Q: What does r2SCAN+rVV10 give for AgCuAl2Te4 in I-4 (at T = 600 K)?
A: The lattice thermal conductivity within one 100 nm grain (a) is 1.1 W/(m K), the lattice thermal conductivity within one 100 nm grain (b) is 1.1 W/(m K) and the lattice thermal conductivity within one 100 nm grain (c) is 0.92 W/(m K).

Q: What does r2SCAN+rVV10 give for tellurium (Te) in R-3 (at T = 300 K)?
A: The lattice thermal conductivity within one 100 nm grain (a) is 1.3 W/(m K), the lattice thermal conductivity within one 100 nm grain (b) is 1.3 W/(m K) and the lattice thermal conductivity within one 100 nm grain (c) is 0.50 W/(m K).